DFT results

r2SCAN meta-GGA gives hexagonal DyCu₃Ga₂ [P6/mmm] a volume of 15.6 Å3/atom.
DFT (PBEsol) gives monoclinic LiTa₁₁Si₂₄ [C2] a ΔEf of -0.52 eV/atom.
r2SCAN+rVV10 gives gamma-In₂S₃ [P3̄m1] a total magnetic moment per atom of 0.00 Bohr magnetons per atom.
r2SCANh predicts that MgBe7Cd8Sn16P32 [P-4] has a total magnetic moment per atom of 0.00 Bohr magnetons per atom.
DD-r2SCANH with spin-orbit coupling predicts that orthorhombic GeSe₂ [Fdd2] has a computed electronic band gap of 2.77 eV. In experiments on GeSe2 (amorphous), the optical gap is 2.24 eV (298 K, approximate).
r2SCAN meta-GGA gives ScInS3 [I41/amd] an energy gain upon hole self-trapping of 0.37 eV and a STH level depth of 1.23 eV.
r2SCAN meta-GGA gives tetragonal WMnPt₆ [P4/mmm] a bulk modulus of 252 GPa.
derived from HSE06, and from the study of self-trapping (r2SCAN, with the carrier's self-interaction removed), with any spin-orbit correction predicts that ScAlO₃ perovskite has a computed band gap (including any spin-orbit correction) minus the self-trapped hole level depth of 4.80 eV.
r2SCAN+rVV10 gives B3 CaSe a computed electronic band gap of 3.64 eV. When CaSe (phase not stated) is measured, the band gap is 3.85 eV (2 K, indirect, X-Γ).
r2SCAN+rVV10 gives Y5GeTe4 [I4/m] an equilibrium crystal shape (ECS) elongation of 1, a Wulff shape flatness of 1.03, a fractional area of the dominant set of symmetry-equivalent faces on the Wulff polyhedron of 45 %, a surface energy weighted by Wulff facet area fractions of 0.68 J/m2, an energy of formation of a 5 nm nanocrystal of -1.370 eV/atom and a particle sphericity from the Wulff construction of 0.84.
r2SCAN meta-GGA gives orthorhombic Ca₆Pt₅ [Immm] a ΔEf of -0.91 eV/atom.
r2SCAN meta-GGA predicts that the (100) surface of Zr4IrCu [I422] has a surface formation energy of 1.91 J/m2.